{"formula": "Hg5Se2Te3", "sg": "I-4m2", "xc": "DFT-PBEsol", "density [g/cm³]": 7.927, "average distance from each atom to its closest neighbor [Å]": 2.738, "a [Å]": 4.529, "c [Å]": 31.53, "average Hg-site bond length (4 nearest neighbors) [Å]": 2.760}
{"formula": "Hf₂WC₃", "sg": "I4/mmm", "xc": "DFT-PBE", "density [g/cm³]": 13.54, "average distance from each atom to its closest neighbor [Å]": 2.229, "a [Å]": 3.224, "c [Å]": 13.61, "average Hf-site bond length (6 nearest neighbors) [Å]": 2.287}